Compound & Space group & Case & Method & Remark & A_iso(¹⁷⁷Hf) [MHz] & ¹⁷⁷Hf dipolar HFC A_dip (A∥ = A_iso + 2A_dip) [MHz] \\
\hline
monoclinic hafnium oxide & P2_1/c, no. 14 & V_O–La_Hf pair, charge -2, spin 1/2, on the O site with 3 Hf at a mean 2.08 Å, about C1 symmetry, nucleus: Hf with 6 O at 2.03 to 2.31 Å, 3.24 Å from the atom with the most spin & DD-PBE0 on HSE06 geometries & hardly checked against measurements for such a metal; the orbital term is left out, and may be large; the isotropic part lacks core polarization & -25.1 & -2.63 \\